| Formula | Space group | System | Theory | Remark | Result |
|---|---|---|---|---|---|
| cubic Y$_{2}$O$_{3}$ | Ia$\bar{3}$, cubic | Co interstitial, at the lowest point of the migration energy curve | HSE | not checked against measurements | relaxation volume (charge +1, Fermi level at the valence band top) 4.4 Å³; relaxation volume (charge +1, Fermi level at the conduction band bottom) 9.0 Å³ |
| rhombohedral LaAlO$_{3}$ | - | He interstitial, at the lowest point of the migration energy curve | r²SCAN | rough, as the host's stress is far from linear; depends on the cell's size; not checked against measurements | relaxation volume (charge 0) 5.9 Å³ |
| cubic MgO | Fm$\bar{3}$m, cubic | complex of Ti at the Mg position and B at the Mg position, ground-state configuration in each charge state | HSE | not checked against measurements | relaxation volume (charge +2, Fermi level at the valence band top) 5.6 Å³; relaxation volume (charge +2, Fermi level at the conduction band bottom) 26.3 Å³ |
| hexagonal Co | P6$_{3}$/mmc, hexagonal | migration of the F interstitial, ferromagnetic, highest transition state on the 3D diffusion path, F with 7 Co neighbors | RPBE | rough, from a coarse k-mesh | relaxation volume 16.4 Å³ |
| bixbyite Sc$_{2}$O$_{3}$ | - | complex of a missing O atom and Al at the Sc position, ground-state configuration in each charge state | r²SCAN | not checked against measurements | relaxation volume (charge +1, Fermi level at the valence band top) -7.0 Å³; relaxation volume (charge +1, Fermi level at the conduction band bottom) -5.7 Å³ |
| wurtzite AlN | - | complex of Zn at the Al position and Ti at the Al position, ground-state configuration in each charge state | HSE | not checked against measurements | relaxation volume (charge -1, Fermi level at the valence band top) 8.8 Å³; relaxation volume (charge -1, Fermi level at the conduction band bottom) 1.8 Å³; slope of the formation energy with tensile biaxial strain in the (001) plane (charge -1, Fermi level at the valence band top) -337 meV/%; slope of the formation energy with tensile strain under uniaxial stress along [100] (charge -1, Fermi level at the valence band top, minimum over orientations) -122 meV/%; slope of the formation energy with tensile strain under uniaxial stress along [100] (charge -1, Fermi level at the valence band top, maximum over orientations) -115 meV/% |
| zinc-blende GaAs | F-43m | Te on As's site next to a vacancy of Ga, in its lowest form at each charge | DD-r²SCAN | - | relaxation volume (charge -1, Fermi level at the valence band top) -3.1 Å³; relaxation volume (charge -1, Fermi level at the conduction band bottom) -21.3 Å³; slope of the formation energy with tensile biaxial strain in the (001) plane (charge -1, Fermi level at the valence band top, minimum over orientations) 7 meV/%; slope of the formation energy with tensile biaxial strain in the (001) plane (charge -1, Fermi level at the valence band top, maximum over orientations) 21 meV/%; slope of the formation energy with tensile strain under uniaxial stress along [110] (charge -1, Fermi level at the valence band top, minimum over orientations) -18 meV/%; slope of the formation energy with tensile strain under uniaxial stress along [110] (charge -1, Fermi level at the valence band top, maximum over orientations) 26 meV/% |
| alpha-Fe | - | Sc substitutional | GGA-PBEsol | the same calculation in RPBE missed its lab check | relaxation volume 6.6 Å³; slope of the formation energy with tensile biaxial strain in the (110) plane -115 meV/%; slope of the formation energy with tensile strain under uniaxial stress along [100] -28 meV/% |
| monoclinic ZrO2 | P21/c | C on O's site next to Sr on Zr's site, in its lowest form at each charge | r²SCAN | not checked against measurements | relaxation volume (charge +2, Fermi level at the valence band top) 14.2 Å³; relaxation volume (charge +2, Fermi level at the conduction band bottom) 14.4 Å³; slope of the formation energy with tensile biaxial strain in the (001) plane (charge +2, Fermi level at the valence band top) -149 meV/%; slope of the formation energy with tensile strain under uniaxial stress along [100] (charge +2, Fermi level at the valence band top) -12 meV/% |
| Nb | Im-3m | interstitial He, in the lowest form on its migration path | RPBE | the same calculation in PBEsol missed its lab check | relaxation volume 7.3 Å³ |
| θ-TaN | P-6m2 | Co on Ta's site next to a vacancy of Ta, in the lowest form on its migration path | RPBE | a rival form or path lies close; not checked against measurements | relaxation volume -6.3 Å³ |
| 4H-SiC | - | complex of a Si-on-C antisite and Mg at the Si position, ground-state configuration in each charge state | HSE | not checked against measurements | relaxation volume (charge 0) 17.8 Å³; slope of the formation energy with tensile biaxial strain in the (001) plane (charge 0) -720 meV/%; slope of the formation energy with tensile strain under uniaxial stress along [100] (charge 0) -285 meV/% |
| beta-Ga2O3 | C2/m | Be on Ga's site next to Li on Ga's site, in its lowest form at each charge | DD-r²SCAN | not checked against measurements | relaxation volume (charge 0) -0.9 Å³ |
| bromellite (BeO) | - | beryllium divacancy, ground-state configuration in each charge state | HSEsol | not checked against measurements | relaxation volume (charge 0) 4.2 Å³; slope of the formation energy with tensile biaxial strain in the (001) plane (charge 0) -84 meV/%; slope of the formation energy with tensile strain under uniaxial stress along [100] (charge 0, minimum over orientations) -73 meV/%; slope of the formation energy with tensile strain under uniaxial stress along [100] (charge 0, maximum over orientations) 32 meV/% |
| zinc blende GaP | - | Hf interstitial, at the lowest point of the migration energy curve | HSE | not checked against measurements | relaxation volume (charge +4, Fermi level at the valence band top) 35.9 Å³; relaxation volume (charge +4, Fermi level at the conduction band bottom) 23.1 Å³ |
| rutile GeO$_{2}$ | - | Mo interstitial, at the lowest point of the migration energy curve | HSE | a rival form or path lies close; not checked against measurements | relaxation volume (charge +2, Fermi level at the valence band top) 30.6 Å³; relaxation volume (charge +2, Fermi level at the conduction band bottom) 47.5 Å³ |